Relaxed structures from a DFT study of interstitial O near the interface of amorphous HfO2 on amorphous InGaZn4O7

They can include metastable forms and reference structures, such as a clean host or a free molecule. Learned potentials proposed many of the starting structures, and made any amorphous part.

A periodic cell (Ga11Hf40In11O158Zn44), relaxed in r2SCAN:
264
Lattice="11 0 0 0 11 0 0 0 26.5684" pbc="T T T"
O 4.41 8.66 0.085
O 10.964 7.147 0.563
O 2.966 6.515 0.657
In 1.46 2.556 0.841
O 6.851 9.029 0.808
O 9.741 9.517 0.867
Zn 0.143 10.836 1.028
Zn 7.314 7.14 1.103
O 6.16 5.574 1.322
Zn 2.766 8.407 1.254
Zn 5.904 1.862 1.428
O 1.863 10.026 1.407
O 5.176 0.048 1.455
O 1.304 4.519 1.47
In 8.041 10.589 1.523
O 10.847 1.606 2.011
Zn 4.387 5.963 2.008
Zn 3.333 0.093 2.108
O 7.798 1.513 2.239
Zn 10.149 7.933 2.186
Zn 5.643 9.311 2.369
O 2.612 1.878 2.46
O 5.357 3.299 2.585
O 4.402 7.897 2.587
O 8.882 4.154 2.691
Zn 6.902 4.405 2.718
Ga 9.293 2.394 2.778
O 8.401 7.27 2.781
Zn 1.448 5.181 3.233
O 7.112 10.032 3.533
Zn 0.982 1.806 3.71
O 3.413 5.441 3.655
O 0.075 6.486 3.673
In 3.716 3.198 3.766
O 10.264 9.158 3.905
O 3.949 10.609 3.95
O 4.841 7.785 4.014
In 9.02 5.719 4.142
Zn 5.76 0.169 4.402
O 1.695 3.506 4.442
Zn 8.174 8.679 4.422
O 9.94 1.859 4.504
O 2.195 8.261 4.585
O 7.074 4.863 4.66
Zn 10.124 10.92 4.721
Ga 0.394 7.941 4.775
O 5.03 2.007 5.017
Ga 3.525 6.839 4.991
O 1.266 0.259 5.072
Ga 2.754 9.958 5.116
Zn 6.364 3.313 5.479
O 8.242 7.199 5.676
Zn 1 4.624 5.934
O 10.011 4.93 5.883
Zn 9.54 3.026 6.114
O 8.889 10.35 6.105
Zn 6.544 6.084 6.158
O 2.321 6.019 6.348
O 4.858 7.041 6.357
O 5.987 10.756 6.389
Ga 1.181 1.31 6.625
O 0.075 7.901 6.585
O 7.759 2.359 6.733
Zn 4.676 1.276 6.768
Zn 5.314 8.895 6.835
Ga 7.668 0.441 6.938
O 0.441 2.95 6.933
O 5.322 4.324 6.908
O 3.295 9.486 6.858
In 9.446 6.555 7.337
O 2.847 1.118 7.395
Zn 10.195 9.542 7.382
Zn 3.848 5.408 7.551
Zn 1.904 7.599 7.648
O 0.089 0.28 7.7
O 7.606 5.499 7.974
In 6.58 3.589 8.43
O 6.369 8.337 8.429
Ga 2.668 10.442 8.448
O 5.232 1.941 8.522
Zn 0.659 3.866 8.723
O 10.7 5.561 8.729
O 7.708 0.237 8.755
O 9.416 8.363 8.771
O 1.437 9.095 8.835
O 2.604 4.133 8.912
O 3.423 6.91 8.942
Zn 3.325 2.347 9.196
Ga 0.236 0.913 9.434
Zn 4.63 8.327 9.528
Zn 5.755 0.478 9.63
In 6.729 6.436 9.627
O 4.184 10.22 9.595
O 2.039 0.758 9.824
O 10.669 2.584 9.81
In 7.731 9.32 9.825
O 5.327 4.877 10.022
In 10.958 8.938 10.344
Zn 8.273 1.338 10.426
O 7.366 3.103 10.413
O 10.101 10.872 10.393
In 3.263 5.472 10.483
Ga 10.286 5.904 10.464
O 8.433 6.11 10.88
O 6.042 7.952 10.914
O 4.061 2.095 11.044
O 0.55 7.09 11.079
O 6.919 10.962 11.11
Zn 5.567 3.34 11.365
O 8.954 8.85 11.523
In 3.316 10.982 11.522
Zn 8.414 4.256 11.643
O 10.41 4.54 11.723
Zn 10.769 2.618 11.768
O 1.579 9.774 11.922
O 2.255 4.578 12.104
O 3.707 6.851 12.148
Zn 2.072 7.937 12.186
O 9.079 1.598 12.298
Zn 9.402 10.627 12.255
Zn 2.739 2.659 12.402
Zn 8.29 7.369 12.557
Ga 5.152 7.934 12.622
O 4.697 9.731 12.58
O 1.013 1.81 12.971
Zn 6.364 10.773 12.952
Zn 0.547 5.45 13.074
O 5.139 4.008 13.163
O 6.549 7.014 13.449
O 3.711 0.938 13.458
O 8.173 4.101 13.567
Zn 3.483 5.131 13.609
Zn 1.041 10.86 13.691
O 6.537 1.611 13.782
O 1.378 7.12 13.791
Ga 8.269 2.27 13.873
O 9.552 6.654 13.882
O 10.207 9.973 13.883
Zn 6.474 5.074 13.996
Zn 10.736 8.122 14.336
O 7.162 9.585 14.285
O 2.951 3.207 14.398
O 10.928 4.265 14.636
Zn 4.071 10.267 14.599
Hf 4.803 2.239 14.675
O 4.518 8.212 14.72
O 2.18 9.725 14.879
Hf 1.134 2.691 14.98
O 9.321 1.526 15.188
Hf 9.281 5.252 15.348
O 3.11 5.761 15.433
Hf 2.574 7.717 15.427
Hf 8.741 10.328 15.373
Hf 6.513 7.841 15.54
O 0.982 0.859 15.604
O 7.27 5.889 15.626
O 4.754 0.694 16.021
O 5.111 3.773 16.033
O 8.472 8.344 16.114
O 8.2 3.751 16.233
O 0.645 7.949 16.166
O 7.521 0.474 16.525
O 10.245 10.003 16.627
O 1.834 3.315 16.805
Hf 1.31 10.284 16.868
O 5.38 6.58 17.015
O 5.873 9.112 17.011
Hf 3.389 4.634 17.11
O 9.821 6.028 17.125
Hf 8.725 2.059 17.234
O 2.9 8.786 17.19
Hf 6.605 4.721 17.379
Hf 10.1 8.037 17.471
Hf 5.841 0.081 17.659
O 1.955 0.699 18.086
O 10.252 3.518 18.067
Hf 4.466 7.934 18.191
O 10.17 1.035 18.287
O 7.248 2.887 18.341
O 2.967 6.232 18.297
Hf 0.915 2.309 18.507
O 4.887 4.28 18.495
O 7.689 5.833 18.744
O 0.329 9.402 18.653
O 8.743 8.682 18.909
O 7.516 0.325 18.983
O 4.734 9.888 18.971
O 5.086 1.502 19.2
O 2.32 3.807 19.212
Hf 9.574 5.115 19.179
O 0.286 6.854 19.314
Hf 9.369 10.614 19.565
O 5.631 7.416 19.824
Hf 4.187 3.238 20.082
Hf 1.852 5.685 20.067
Hf 7.216 2.006 20.318
Hf 7.66 7.679 20.273
O 8.656 3.656 20.381
Hf 1.075 8.78 20.376
O 0.64 2.006 20.513
O 2.768 7.583 20.586
O 2.399 10.318 20.574
Hf 4.357 10.983 20.555
O 10.959 4.683 20.732
O 8.995 1.138 20.838
O 8.997 6.417 20.925
O 5.898 3.435 21.098
O 10.885 10.356 21.055
O 3.337 1.68 21.19
O 3.573 5.015 21.183
O 8.353 9.529 21.278
O 6.172 0.527 21.413
Hf 10.026 2.756 21.56
Hf 4.69 7.391 21.661
Hf 1.586 0.729 21.843
O 4.725 9.451 21.878
O 6.723 7.978 22.137
O 10.959 8.005 22.071
O 1.411 5.971 22.312
Hf 10.229 5.909 22.456
O 7.849 2.551 22.648
O 5.727 5.899 22.65
Hf 6.622 10.034 22.678
Hf 9.895 9.888 22.85
O 10.839 1.169 22.942
O 1.733 3.28 22.943
Hf 6.54 4.09 22.96
O 1.644 9.743 23.025
Hf 2.956 4.701 23.132
O 10.303 3.96 23.197
O 8.279 5.508 23.416
O 3.567 7.329 23.361
Hf 1.533 7.733 23.481
O 8.288 10.907 23.539
O 4.623 3.502 23.616
O 2.349 1.026 23.789
O 8.835 8.291 23.788
Hf 7.124 7.091 24.09
O 5.724 0.625 24.218
Hf 0.542 2.494 24.478
O 10.959 6.736 24.491
O 6.066 8.909 24.465
Hf 7.764 1.541 24.618
O 10.779 9.693 24.742
Hf 4.059 1.919 24.85
Zn 9.14 4.172 24.895
O 2.47 5.705 24.856
O 7.183 3.608 24.956
Hf 1.841 10.461 25.017
O 9.546 2.128 25.092
O 5.616 6.136 25.254
O 2.136 8.429 25.313
Hf 3.937 7.181 25.451
O 2.396 2.949 25.58
O 3.667 0.058 25.747
O 10.986 4.135 25.741
Hf 9.845 8.117 25.651
O 8.198 6.992 25.909
O 0.808 0.924 26.038
Hf 5.584 10.23 25.999
O 7.304 0.431 26.272
Zn 5.924 4.428 26.27
O 5.106 2.644 26.372
Hf 1.093 5.673 26.395

A periodic cell (Ga11Hf40In11O158Zn44, charge +2), relaxed in r2SCAN:
264
Lattice="11 0 0 0 11 0 0 0 26.5684" pbc="T T T"
O 4.356 8.666 0.324
O 0.065 7.212 0.576
O 2.965 6.566 0.675
In 1.45 2.522 0.82
O 6.802 9.001 0.84
O 9.692 9.514 0.837
Zn 2.403 8.435 0.926
Zn 0.077 10.859 0.979
Zn 7.323 7.123 1.104
O 6.139 5.578 1.344
Zn 5.912 1.851 1.419
O 1.34 4.493 1.417
O 5.13 0.053 1.489
O 1.725 10.023 1.57
In 7.989 10.557 1.553
Zn 4.36 6.024 1.942
O 10.821 1.613 1.988
Zn 3.279 0.03 2.112
Zn 10.146 7.958 2.164
O 7.776 1.493 2.272
Zn 5.5 9.284 2.34
O 2.591 1.832 2.451
O 5.37 3.282 2.596
O 8.888 4.158 2.66
Zn 6.9 4.411 2.721
Ga 9.276 2.393 2.758
O 8.419 7.259 2.78
Zn 1.36 5.127 3.166
O 4.804 7.687 3.209
O 7.069 10.005 3.521
O 3.364 5.441 3.566
Zn 0.959 1.77 3.684
In 3.686 3.18 3.698
O 0.082 6.475 3.69
O 10.237 9.155 3.896
O 3.997 10.471 3.934
In 9.035 5.703 4.127
O 5.757 7.348 4.199
Zn 5.766 0.203 4.357
O 1.676 3.497 4.389
Zn 8.135 8.654 4.404
O 9.938 1.855 4.492
O 2.191 8.254 4.52
O 7.129 4.799 4.678
Zn 10.081 10.919 4.692
Ga 0.364 7.959 4.758
Ga 3.267 6.752 4.859
O 4.969 2.02 5.01
O 1.277 0.226 5.056
Ga 2.755 9.955 5.122
Zn 6.337 3.281 5.449
O 5.02 7.338 5.503
O 8.246 7.18 5.689
Zn 0.973 4.582 5.881
O 10.016 4.925 5.881
Zn 9.527 3.021 6.099
O 8.87 10.353 6.09
Zn 6.669 5.983 6.236
O 2.364 5.96 6.301
O 5.982 10.819 6.353
Ga 1.169 1.277 6.611
O 0.121 7.913 6.579
O 7.737 2.376 6.732
Zn 4.657 1.281 6.762
O 3.312 9.411 6.842
Ga 7.668 0.458 6.926
O 0.452 2.932 6.909
O 5.357 4.508 6.88
Zn 5.298 9.049 6.917
In 9.483 6.566 7.338
O 2.84 1.046 7.361
Zn 10.168 9.552 7.371
Zn 3.71 5.178 7.601
O 0.061 0.28 7.688
Zn 1.884 7.586 7.691
O 7.666 5.47 8.001
O 6.232 8.214 8.346
In 6.59 3.602 8.43
O 5.205 1.994 8.495
Ga 2.678 10.423 8.461
O 7.645 0.212 8.732
Zn 0.622 3.857 8.697
O 10.769 5.6 8.705
O 9.372 8.371 8.74
O 3.433 6.84 8.759
O 1.432 9.107 8.85
O 2.584 4.106 8.921
Zn 3.303 2.322 9.225
Ga 0.236 0.923 9.419
Zn 5.739 0.518 9.631
In 6.75 6.44 9.628
O 4.198 10.204 9.589
Zn 4.545 8.257 9.678
O 2.044 0.775 9.802
O 10.656 2.592 9.794
In 7.697 9.327 9.831
O 5.33 4.899 10.018
In 10.916 8.968 10.333
Zn 8.286 1.341 10.424
O 7.371 3.111 10.404
Ga 10.325 5.921 10.449
O 10.064 10.91 10.358
In 3.268 5.527 10.462
O 8.475 6.102 10.854
O 6.231 8.043 10.886
O 4.07 2.113 11.045
O 0.571 7.129 11.032
O 6.923 0.008 11.101
Zn 5.577 3.36 11.372
In 3.328 0.006 11.533
O 8.994 8.874 11.506
Zn 8.464 4.258 11.622
O 3.758 7.318 11.563
O 10.488 4.559 11.7
Zn 10.773 2.623 11.758
O 1.548 9.876 11.924
Zn 2.051 8.027 12.129
O 2.403 4.696 12.171
O 9.093 1.616 12.299
Zn 9.433 10.649 12.257
Zn 2.756 2.689 12.417
Zn 8.313 7.383 12.528
Ga 5.192 8.01 12.585
O 4.755 9.806 12.585
O 1.028 1.862 12.964
Zn 6.419 10.819 12.957
Zn 0.578 5.478 13.081
O 5.152 4.007 13.181
O 6.551 7.008 13.382
O 3.717 0.968 13.452
O 8.207 4.119 13.538
O 1.456 7.146 13.726
Zn 1.056 10.882 13.699
O 6.567 1.631 13.81
Zn 3.502 4.985 13.802
Ga 8.297 2.294 13.879
O 9.584 6.67 13.856
O 10.222 9.981 13.88
Zn 6.511 5.085 13.954
Zn 10.773 8.131 14.307
O 7.179 9.575 14.269
O 2.936 3.168 14.437
O 10.941 4.296 14.629
O 4.519 8.149 14.611
Zn 4.085 10.273 14.575
Hf 4.817 2.217 14.698
O 2.212 9.73 14.877
Hf 1.097 2.684 14.996
O 9.361 1.548 15.184
Hf 9.293 5.279 15.343
Hf 2.588 7.721 15.408
Hf 8.758 10.316 15.37
O 3.073 5.754 15.499
Hf 6.52 7.84 15.51
O 0.988 0.839 15.589
O 7.272 5.896 15.593
O 4.767 0.666 16.01
O 5.073 3.765 16.044
O 0.65 7.93 16.128
O 8.478 8.34 16.108
O 8.205 3.764 16.208
O 7.55 0.467 16.525
O 10.262 9.996 16.623
O 1.799 3.307 16.817
Hf 1.33 10.277 16.869
O 5.388 6.575 17.003
O 5.859 9.103 16.967
O 9.83 6.029 17.132
Hf 8.743 2.075 17.21
Hf 3.366 4.609 17.169
O 2.918 8.762 17.175
Hf 6.598 4.71 17.36
Hf 10.11 8.037 17.461
Hf 5.859 0.06 17.651
O 1.949 0.703 18.08
O 10.24 3.515 18.069
Hf 4.479 7.913 18.19
O 10.159 1.031 18.292
O 7.24 2.847 18.309
O 2.986 6.227 18.342
Hf 0.902 2.305 18.515
O 4.894 4.263 18.511
O 0.345 9.388 18.643
O 7.679 5.781 18.721
O 8.756 8.656 18.917
O 7.494 0.268 18.998
O 4.744 9.873 18.954
O 5.096 1.492 19.206
O 2.323 3.807 19.213
Hf 9.549 5.107 19.179
O 0.298 6.859 19.35
Hf 9.363 10.601 19.552
O 5.65 7.432 19.846
Hf 4.189 3.232 20.1
Hf 1.857 5.685 20.087
Hf 7.197 1.977 20.287
Hf 7.662 7.719 20.323
O 8.633 3.627 20.373
Hf 1.061 8.758 20.379
O 0.615 2.008 20.523
O 2.382 10.309 20.53
Hf 4.338 10.97 20.529
O 2.762 7.58 20.61
O 8.968 1.107 20.846
O 10.936 4.68 20.751
O 8.97 6.404 20.933
O 5.903 3.406 21.111
O 10.871 10.338 21.055
O 3.314 1.667 21.166
O 3.587 5.023 21.195
O 8.351 9.508 21.289
O 6.152 0.509 21.426
Hf 9.984 2.731 21.567
Hf 4.679 7.389 21.67
Hf 1.569 0.706 21.804
O 4.681 9.454 21.88
O 10.929 7.994 22.107
O 6.689 8.007 22.206
O 1.412 5.983 22.332
Hf 10.239 5.884 22.433
O 7.863 2.532 22.683
O 5.715 5.888 22.684
Hf 6.508 10.072 22.748
Hf 9.834 9.883 22.83
O 10.839 1.154 22.95
O 1.757 3.345 22.983
Hf 6.549 4.071 22.96
O 1.681 9.727 22.986
O 10.292 3.938 23.202
Hf 3.005 4.742 23.157
O 8.273 5.501 23.427
O 3.555 7.345 23.367
Hf 1.519 7.736 23.496
O 4.636 3.481 23.626
O 8.238 10.886 23.569
O 2.361 1.046 23.742
O 8.777 8.309 23.844
Hf 7.11 7.062 24.104
O 5.69 0.541 24.227
Hf 0.538 2.522 24.451
O 10.975 6.727 24.533
Hf 7.768 1.536 24.648
O 5.829 8.782 24.574
O 10.8 9.649 24.701
Hf 4.038 1.915 24.847
Zn 9.127 4.174 24.904
O 2.54 5.758 24.892
Hf 1.81 10.498 24.932
O 7.173 3.597 24.971
O 9.538 2.118 25.112
O 5.607 6.109 25.301
O 2.177 8.486 25.34
Hf 4.026 7.279 25.448
O 2.393 2.941 25.577
O 10.98 4.142 25.728
Hf 9.835 8.111 25.654
O 3.616 0.044 25.764
O 8.213 6.954 25.932
O 0.791 0.919 26.008
Hf 5.528 10.22 26.058
O 7.243 0.422 26.305
Zn 5.907 4.405 26.284
O 5.099 2.616 26.373
Hf 1.111 5.669 26.354

A periodic cell (Ga11Hf40In11O158Zn44), relaxed in r2SCAN:
264
Lattice="11 0 0 0 11 0 0 0 26.5684" pbc="T T T"
O 4.306 8.711 0.322
O 0.158 7.307 0.575
O 2.984 6.561 0.704
O 9.639 9.543 0.808
In 1.419 2.567 0.865
Zn 2.244 8.366 0.91
O 6.695 8.974 1.036
Zn 10.992 10.915 0.958
Zn 7.298 7.102 1.161
O 1.76 10.121 1.237
O 6.093 5.562 1.286
O 5.171 0.09 1.453
Zn 5.824 1.933 1.486
O 1.314 4.541 1.46
In 7.906 10.562 1.565
Zn 3.276 0.089 2.004
O 10.78 1.642 1.95
O 7.714 1.562 2.132
Zn 4.344 5.962 2.07
Zn 10.233 8.058 2.21
Zn 5.102 9.129 2.206
O 2.557 1.82 2.456
O 5.248 3.375 2.603
O 8.873 4.19 2.56
Ga 9.215 2.423 2.706
Zn 6.847 4.463 2.727
O 8.563 7.199 2.679
Zn 1.412 5.153 3.246
O 4.712 7.591 3.338
Zn 0.839 1.689 3.716
O 3.359 5.399 3.708
O 0.131 6.509 3.713
O 6.087 7.135 3.687
O 7.534 10.219 3.705
In 3.626 3.128 3.796
O 10.493 9.274 3.777
O 4.127 10.343 3.768
In 9.113 5.658 4.09
Zn 7.661 8.318 4.101
Zn 5.855 0.13 4.332
O 9.804 1.775 4.404
O 1.595 3.45 4.396
Zn 9.418 10.762 4.463
O 7.199 4.676 4.642
O 2.263 8.291 4.585
Ga 0.422 8.023 4.762
Ga 3.46 6.846 4.941
O 1.563 0.375 5.028
O 4.979 1.919 4.99
Ga 2.863 10.007 5.059
Zn 6.312 3.234 5.478
O 8.206 7.118 5.578
Zn 6.417 6.107 5.777
Zn 0.981 4.573 5.915
O 10.016 4.879 5.863
Zn 9.517 2.959 6.033
O 4.816 7.171 6.146
O 9.061 10.57 6.312
O 6.071 10.755 6.326
O 2.296 5.967 6.355
Ga 1.274 1.302 6.595
O 0.056 7.881 6.558
O 7.742 2.379 6.747
Zn 4.679 1.151 6.775
O 5.385 4.439 6.839
Zn 5.337 8.933 6.825
O 3.434 9.725 6.807
O 0.393 2.871 6.908
Ga 7.675 0.485 7.003
In 9.404 6.534 7.272
Zn 10.264 9.536 7.38
O 2.894 1.254 7.484
Zn 3.83 5.342 7.525
O 0.46 0.103 7.76
Zn 1.72 7.338 7.788
O 7.748 5.424 8.088
In 6.632 3.609 8.386
O 6.373 8.315 8.383
Ga 2.6 10.433 8.422
O 5.304 1.962 8.478
Zn 0.677 3.869 8.665
O 10.853 5.667 8.667
O 7.671 0.242 8.807
O 9.428 8.354 8.76
O 2.622 4.128 8.892
O 3.468 6.839 8.9
O 1.548 8.936 8.896
Zn 3.369 2.343 9.17
Ga 0.291 0.909 9.435
Zn 4.61 8.319 9.458
In 6.753 6.431 9.591
O 4.181 10.208 9.568
Zn 5.72 0.499 9.652
O 10.717 2.584 9.766
In 7.727 9.316 9.808
O 2.066 0.714 9.889
O 5.357 4.87 10.013
In 10.974 8.93 10.328
O 7.387 3.112 10.423
Ga 10.306 5.914 10.404
O 10.125 10.867 10.354
Zn 8.23 1.335 10.452
In 3.307 5.441 10.475
O 8.467 6.134 10.873
O 6.043 7.952 10.861
O 4.099 2.092 11.018
O 0.53 7.088 11.119
O 6.893 10.956 11.133
Zn 5.596 3.34 11.35
O 8.952 8.87 11.511
In 3.327 10.947 11.505
Zn 8.436 4.277 11.618
Zn 10.795 2.621 11.729
O 10.432 4.54 11.667
O 1.576 9.759 11.947
O 2.277 4.563 12.095
O 3.719 6.839 12.139
Zn 2.084 7.924 12.18
Zn 9.432 10.632 12.227
O 9.107 1.599 12.281
Zn 2.764 2.636 12.382
Zn 8.316 7.372 12.535
Ga 5.176 7.921 12.557
O 4.69 9.702 12.593
O 1.022 1.819 12.964
Zn 0.552 5.458 13.033
Zn 6.354 10.77 12.963
O 5.154 4.006 13.162
O 3.738 0.935 13.436
O 6.557 7.032 13.428
O 8.198 4.116 13.553
Zn 3.489 5.123 13.607
Zn 1.051 10.861 13.68
O 6.559 1.616 13.788
Ga 8.287 2.282 13.842
O 1.39 7.115 13.798
O 9.556 6.671 13.884
O 10.204 9.982 13.879
Zn 6.493 5.087 13.966
Zn 10.755 8.134 14.317
O 7.136 9.594 14.312
O 2.961 3.198 14.398
O 10.935 4.279 14.625
Zn 4.077 10.259 14.595
Hf 4.816 2.237 14.665
O 4.513 8.21 14.763
O 2.186 9.733 14.893
Hf 1.139 2.698 14.966
O 9.318 1.539 15.175
Hf 9.291 5.27 15.342
O 3.114 5.758 15.436
Hf 2.578 7.717 15.433
Hf 8.736 10.341 15.36
Hf 6.499 7.848 15.533
O 0.982 0.867 15.599
O 7.265 5.899 15.612
O 4.766 0.69 16.014
O 5.106 3.764 16.038
O 8.47 8.357 16.111
O 8.208 3.773 16.234
O 0.639 7.982 16.168
O 7.536 0.477 16.544
O 10.23 10.032 16.632
O 1.829 3.319 16.81
Hf 1.301 10.286 16.86
O 5.381 6.57 17.035
O 5.88 9.105 17.03
Hf 3.393 4.624 17.1
O 9.83 6.046 17.129
Hf 8.736 2.077 17.209
O 2.894 8.775 17.21
Hf 6.601 4.722 17.37
Hf 10.073 8.06 17.451
Hf 5.844 0.073 17.657
O 1.937 0.703 18.088
O 10.253 3.536 18.074
Hf 4.465 7.933 18.203
O 10.152 1.056 18.305
O 7.243 2.853 18.324
O 2.966 6.218 18.303
Hf 0.91 2.318 18.513
O 4.883 4.269 18.502
O 7.686 5.795 18.736
O 0.297 9.418 18.661
O 8.733 8.669 18.921
O 7.487 0.278 19.014
O 4.713 9.894 18.966
O 5.081 1.506 19.214
O 2.311 3.802 19.237
Hf 9.558 5.12 19.181
O 0.304 6.879 19.364
Hf 9.362 10.612 19.558
O 5.653 7.456 19.854
Hf 4.182 3.244 20.092
Hf 1.869 5.694 20.066
Hf 7.201 1.993 20.297
Hf 7.665 7.732 20.336
O 8.638 3.648 20.377
Hf 1.053 8.766 20.371
O 0.624 2.015 20.529
Hf 4.33 10.987 20.542
O 2.781 7.6 20.571
O 2.377 10.315 20.553
O 8.975 1.126 20.846
O 10.947 4.695 20.75
O 8.979 6.421 20.946
O 5.896 3.42 21.111
O 10.878 10.356 21.069
O 3.312 1.678 21.194
O 3.591 5.051 21.182
O 8.368 9.516 21.29
O 6.153 0.518 21.423
Hf 9.996 2.748 21.564
Hf 4.679 7.416 21.671
Hf 1.566 0.71 21.832
O 4.671 9.476 21.903
O 10.934 8.026 22.111
O 6.688 8.04 22.217
O 1.417 6.018 22.33
Hf 10.255 5.903 22.44
O 5.731 5.909 22.647
O 7.857 2.552 22.671
Hf 9.841 9.906 22.842
Hf 6.507 10.1 22.762
O 10.833 1.192 22.948
O 1.789 3.394 23.03
Hf 6.556 4.097 22.956
O 1.685 9.765 23.034
O 10.301 3.961 23.196
Hf 3.029 4.803 23.157
O 8.283 5.53 23.445
O 3.55 7.318 23.37
Hf 1.517 7.771 23.507
O 8.244 10.93 23.532
O 4.645 3.524 23.631
O 2.32 1.074 23.786
O 8.778 8.348 23.858
Hf 7.112 7.093 24.115
O 5.688 0.564 24.209
Hf 0.547 2.542 24.465
O 10.972 6.755 24.537
Hf 7.757 1.549 24.649
O 5.838 8.804 24.595
O 10.799 9.675 24.722
Hf 4.015 1.964 24.845
Zn 9.13 4.19 24.901
O 2.547 5.757 24.925
O 7.174 3.616 24.956
Hf 1.807 10.522 25.02
O 9.525 2.15 25.1
O 5.6 6.124 25.258
O 2.192 8.484 25.33
Hf 4.015 7.277 25.485
O 2.401 2.967 25.63
O 10.977 4.168 25.737
Hf 9.826 8.149 25.681
O 3.639 0.095 25.754
O 0.755 0.984 25.991
O 8.185 7.024 25.953
Hf 5.521 10.257 26.052
O 7.303 0.299 26.219
O 5.133 2.606 26.347
Zn 5.907 4.416 26.269
Hf 1.12 5.678 26.382
